Calculated properties

According to GGA-PBEsol, MgCdTe2 (P-4m2) has a m_h* (harmonic average over directions) of 0.278 m₀, a Hill shear modulus of 12.70 GPa, a Hill-averaged Young's modulus of 34.34 GPa, an elastic tensor component C11 of 60.21 GPa and an elastic tensor component C12 of 23.71 GPa.

At the GGA-PBEsol level, CaCSe3 (R-3c) (remark: doubtful) shows a m_h* (harmonic average over directions) of 1.067 m₀.

At the GGA-PBEsol level, AgScO2 (P6_3/mmc) (on the lattice of AgGaO2) shows a m_h* (harmonic average over directions) of 0.755 m₀.

According to r2SCAN+D3(BJ), GaAlN2 (P3m1) (+2.4% biaxial strain in the (0001) plane, other dimensions held) has a m_h* (harmonic average over directions) of 0.545 m₀.

At the GGA-PBE level, half-Heusler TiNiGe shows a m_h* (harmonic average over directions) of 0.876 m₀.

At the rSCAN level, InAl3As4 (R3m) shows a m_h* (harmonic average over directions) of 0.250 m₀.

At the PBE+rVV10L+U level, MgGeN2 (R-3m) shows a m_h* (harmonic average over directions) of 0.711 m₀.

According to PW91, rock-salt BaS (Fm-3m) (-1% biaxial strain in the (001) plane) has a m_h* (harmonic average over directions) of 0.590 m₀.

At the DFT-LDA level, zinc-blende ZnTe shows a m_h* (harmonic average over directions) of 0.169 m₀. In experiments on ZnTe (F-43m), the hole mass is 0.6 m_e (zinc blende, single value).

At the MS2 level, antifluorite Rb2S (remark: doubtful) shows a m_h* (harmonic average over directions) of 3.029 m₀.

According to DFT-LDA, wurtzite AlN (P6_3mc) (+1% biaxial strain in the (0001) plane) has a m_h* (harmonic average over directions) of 0.672 m₀, an E(ε) − E(0) of 2.866 meV per atom and an avg. in-plane stress (+ = tension) of 4.527 GPa.

At the r2SCAN meta-GGA level, cubic BAs (F-43m) (+1.2% biaxial strain in the (001) plane) shows a m_h* (harmonic average over directions) of 0.211 m₀, an E(ε) − E(0) of 3.662 meV per atom and an avg. in-plane stress (+ = tension) of 3.763 GPa.

At the GGA-PBE level, InAlP2 (P-4m2) (+2.4% biaxial strain in the (100) plane, other dimensions held) shows a m_h* (harmonic average over directions) of 0.237 m₀.

According to r2SCAN meta-GGA, cubic ZnS (+0.8% biaxial strain in the (001) plane) has a m_h* (harmonic average over directions) of 0.399 m₀, an E(ε) − E(0) of 0.655 meV per atom and an avg. in-plane stress (+ = tension) of 0.687 GPa. In experiments on unstrained ZnS (zincblende, F-43m), the hole mass is 0.59 m_e (300 K).

At the GGA-PBE level, zinc-blende ZnSe (F-43m) shows a m_h* (harmonic average over directions) of 0.219 m₀. Experimentally, it has a hole mass of 0.6 m_e (zincblende).

At the GGA-PBEsol level, fluorite-type BaCl2 (at 2 GPa) shows a m_h* (harmonic average over directions) of 1.054 m₀.

At the DFT-LDA level, clausthalite (PbSe) (+1.5% biaxial strain in the (001) plane) (remark: doubtful: the gap is so narrow that the bands may be inverted) shows a m_h* (harmonic average over directions) of 0.102 m₀. In experiments on unstrained PbSe (halite, Fm-3m), the hole mass is 0.34 m_e.

According to SCAN, NaInO2 (R-3m) (remark: doubtful) has a m_h* (harmonic average over directions) of 1.480 m₀.

At the revPBE+D3 level, CsO (P6_3/mmc) (remark: doubtful) shows a m_h* (harmonic average over directions) of 1.921 m₀.

According to GGA-PBE, KYS2 (R-3m) has a m_h* (harmonic average over directions) of 0.559 m₀.

According to GGA-PBE, MgCdSe2 (P3m1) has a m_h* (harmonic average over directions) of 0.353 m₀.

At the PW91 level, zinc-blende InP (at 3 GPa) shows a m_h* (harmonic average over directions) of 0.145 m₀. Experiment gives InP (F-43m) at ambient pressure a hole mass of 0.4 m_e (averaged).

According to PBE+D3(BJ), antifluorite K2S (remark: doubtful) has a m_h* (harmonic average over directions) of 3.146 m₀.

According to LAK, antifluorite Na2O (remark: doubtful) has a m_h* (harmonic average over directions) of 5.651 m₀.